Simulation summary

| Formula | System | Functional | Remark | Result |
|---|---|---|---|---|
| wurtzite AlN alloyed with Y at 16.7% of the cation sites | (0001) film at +1% biaxial strain, one quasi-random Al40Y8N48 cell, uniform polarization reversal through the layered hexagonal structure | r²SCAN | not checked against measurements | ΔEsw (switching barrier) 340.8 meV per formula unit; end-point energy difference of the switching path (final minus initial) at fixed dopant arrangement 4.0 meV per formula unit |
| the gas-phase dissociative electron attachment e⁻ + HfH2Cl → HfH2 + Cl⁻ | - | B2GP-PLYP-D3(BJ)//ωB97X-D3(BJ) | not checked against measurements | 0 K thermochemical threshold energy 2.01 eV |